formula & system & functional & remark & 0 K dissociation energy [eV] \\
\hline
gas-phase dissociation TeMe(CF3)⁺ → Te(CF3)⁺ + CH3 & - & ωB97M-V//ωB97X-D3(BJ) & not checked against measurements & 2.98 \\
loss of N⁺ from gas-phase CH2FCN⁺ leaving neutral CH2FC & parent molecule: fluoroacetonitrile & ωB97M-V//ωB97X-D3(BJ) & not checked against measurements & 11.13 \\
gas-phase dissociation InF3(CO)⁻ → InF2(CO)⁻ (as loosely held pieces) + F & - & ωB97M-V//ωB97X-D3(BJ) & not checked against measurements; the ion is at best metastable & 3.43 \\
loss of O⁺ from gas-phase OsO2Cl2⁺ leaving neutral OsOCl2 & - & ωB97M-V//ωB97X-D3(BJ) & not checked against measurements & 8.37 \\
gas-phase dissociation Rh(OMe)3⁺ → Rh(OMe)2⁺ (rearranged) + OCH3 & - & ωB97M-V//ωB97X-D3(BJ) & not checked against measurements & 0.83 \\
gas-phase dissociation InH2(tBu)⁺ → InH(tBu) + H⁺ & - & ωB97M-V//ωB97X-D3(BJ) & not checked against measurements & 8.91 \\
gas-phase dissociation SiMeBr2⁺ → SiMeBr⁺ + Br & - & ωB97M-V//ωB97X-D3(BJ) & not checked against measurements & 3.91 \\
splitting of WCl5(AsH3)⁺ in vacuum into neutral WCl5 and the AsH3 cation & - & ωB97M-V//ωB97X-D3(BJ) & not checked against measurements; far from the other functionals & 1.86 \\